| Crystal | Symmetry | Case | Functional | Remark | Calculated decrease in band gap [eV] | Valence-band offset relative to the perfect crystal (positive when the edge is higher) [eV] | E<sub>CBM</sub> − E<sub>CBM</sub>(perfect crystal) [eV] |
|---|---|---|---|---|---|---|---|
| Be1 Te1 | F-43m | ISF lying in the (111) plane, periodic images 46 Å apart | HSE06 on r²SCAN geometries | a shift away from the gap comes only from the repetition | -0.014 | 0.021 | 0.035 |